DFT results

Within r2SCAN meta-GGA, cubic AlN in F-43m is found to have an E − E_WZ of 23.89 meV per atom.

hexagonal InN in P63/mmc was studied in PET-OMat-S (machine-learned potential), where its E − E_WZ equals 374.8 meV per atom.

Within PET-OMat-S (machine-learned potential), hexagonal BP in P-6m2 is found to have an E − E_WZ of 1305 meV per atom.

zinc-blende GaN in F-43m was studied in r2SCAN+D3(BJ) (remark: doubtful: it includes the strain energy of another functional's geometry), where its E − E_WZ equals 8.61 meV per atom.

hexagonal CdS in P63/mmc was studied in PET-MAD-S 1.6 (machine-learned potential), where its E − E_WZ equals 116.0 meV per atom.